{"formula": "Hg₃CdS₄", "sg": "Pm3̄m", "xc": "HSE06", "remark": "doubtful: it includes the strain energy of another functional's geometry", "mixing energy relative to CdS and HgS in the Fm3̄m structure [meV per atom]": 2.135}
{"formula": "HgCd₃S₄", "sg": "Pm3̄m", "xc": "r2SCAN+rVV10", "remark": "doubtful: the cell and its end members may not have kept one structure", "mixing energy relative to CdS and HgS in the Fm3̄m structure [meV per atom]": 5.465}